Calculated properties

2H-WSe2 [P6_3/mmc, no. 194], N at the Se position, 2H polytype, at the measured lattice, charge -1, C3v symmetry, local vibrational mode: the 2nd highest of 3, mainly a stretch of W-N, degenerate; PBEsol; harmonic wavenumber 559 cm-1
Ru(0001) with a (2×2) O adlayer at quarter-monolayer coverage in hcp hollows, band of the rock of CH3 bonded to O (2 modes per cell) at the reacting site after the step MeOH → OMe* + H* (MeOH dissociates at a bond to H), cell area 1.0 nm²; rev-vdW-DF2 (remark: such values missed their lab check in r2SCAN+rVV10; the product may have lower forms); harmonic wavenumber (intensity-weighted mean) 1116 cm-1